Simulation summary

| Crystal | System | Method | Shift of the vacuum level from the unmodified surface (against the potential deep in the slab) [eV] |
|---|---|---|---|
| GaN(10-10) with one NH<sub>2</sub> on each top Ga and one H on each top N, after 6.1 NH<sub>2</sub> per nm² are replaced by Cl | surface area of 0.99 nm² per cell | HSE06//r2SCAN+rVV10 | 2.38 |